beta-ZrF4 (-111), ligand transfer F* + SOCl2 → Cl* + SOFCl, which hands Cl to a top Zr atom (originally bonded to 6 F), 1.80 nm² surface cell; RPBE//r²SCAN+rVV10 (remark: r2SCAN+rVV10 missed its lab check on barriers; includes a rearrangement after desorption; the barrier may be largely the molecule's release from another site); overall energy barrier, desorption included (largest energy rise from any state to any later state) 1.57 eV